Calculations on Cr on La's site in hexagonal La2O3 (space group P-3m1) (charge 0, spin 3/2, about Cs symmetry, nucleus: La with 7 O at 2.36 to 2.80 Å, 3.97 Å from the atom with the most spin, mean of 2 alike) with DD-PBE0 on HSE06 geometries (remark: hardly checked against measurements for such a metal; the isotropic part lacks core polarization) yield an isotropic HFCC for lanthanum-139 of 4.89 MHz and a ¹³⁹La dipolar hyperfine term A$_{dip}$ (A∥ = A$_{iso}$ + 2A_dip) of 0.47 MHz.